First-principles data

[Boltzmann equation in PET-MAD, on a structure that the potential relaxed and DFT didn't] Ga₂OF₄ (space group P1̄, triclinic), temperature: 300: relative coherence contribution to the lattice thermal conductivity at 300 K (BTE, machine-learned potential) = 14.00 %, relative contribution of four-phonon processes to the scattering of heat-carrying modes at 300 K, from the Boltzmann transport equation with a machine-learned potential = 10.0 %, phonon MFP at 50% of cumulative κL at 300 K from the Boltzmann transport equation with an MLIP = 13.8 nm, a-axis lattice thermal conductivity at 300 K (BTE, machine-learned potential) = 3.48 W/mK, BTE-calculated LTC along the b axis at 300 K using a machine-learning force field (MLFF) = 3.73 W/mK, c-axis lattice thermal conductivity at 300 K from the Boltzmann transport equation with a machine-learned potential = 4.89 W/mK
[Boltzmann equation in PET-MAD, on a structure that the potential relaxed and DFT didn't] Li2BeGe (space group F-43m), temperature: 300: relative coherence contribution to the lattice thermal conductivity at 300 K (BTE, machine-learned potential) = 3.38 %, relative contribution of four-phonon processes to the scattering of heat-carrying modes at 300 K, from the Boltzmann transport equation with a machine-learned potential = 4.7 %, phonon MFP at 50% of cumulative κL at 300 K from the Boltzmann transport equation with an MLIP = 33.2 nm, a-axis lattice thermal conductivity at 300 K (BTE, machine-learned potential) = 9.04 W/mK, BTE-calculated LTC along the b axis at 300 K using a machine-learning force field (MLFF) = 9.04 W/mK, c-axis lattice thermal conductivity at 300 K from the Boltzmann transport equation with a machine-learned potential = 9.04 W/mK
[Boltzmann equation in PET-MAD, on a structure that the potential relaxed and DFT didn't] Li2MgSiS4 (space group I-42m), temperature: 300: relative coherence contribution to the lattice thermal conductivity at 300 K (BTE, machine-learned potential) = 1.24 %, relative contribution of four-phonon processes to the scattering of heat-carrying modes at 300 K, from the Boltzmann transport equation with a machine-learned potential = 11.4 %, phonon MFP at 50% of cumulative κL at 300 K from the Boltzmann transport equation with an MLIP = 74.3 nm, a-axis lattice thermal conductivity at 300 K (BTE, machine-learned potential) = 16.38 W/mK, BTE-calculated LTC along the b axis at 300 K using a machine-learning force field (MLFF) = 16.38 W/mK, c-axis lattice thermal conductivity at 300 K from the Boltzmann transport equation with a machine-learned potential = 10.29 W/mK
[Boltzmann equation in PET-MAD, on a structure that the potential relaxed and DFT didn't] Be₉S₁₁ (space group C2, monoclinic), temperature: 300: relative coherence contribution to the lattice thermal conductivity at 300 K (BTE, machine-learned potential) = 1.35 %, relative contribution of four-phonon processes to the scattering of heat-carrying modes at 300 K, from the Boltzmann transport equation with a machine-learned potential = 6.0 %, phonon MFP at 50% of cumulative κL at 300 K from the Boltzmann transport equation with an MLIP = 58.2 nm, a-axis lattice thermal conductivity at 300 K (BTE, machine-learned potential) = 34.94 W/mK, BTE-calculated LTC along the b axis at 300 K using a machine-learning force field (MLFF) = 33.66 W/mK, c-axis lattice thermal conductivity at 300 K from the Boltzmann transport equation with a machine-learned potential = 19.77 W/mK